First-principles data

Within PBEsol0, NaLiSe (space group P4/nmm) is found to have a computed minimum direct energy gap of 4.101 eV.
ZrTiS4 (space group P-4m2, #115) was studied in PBE0, where its computed minimum direct energy gap equals 1.917 eV.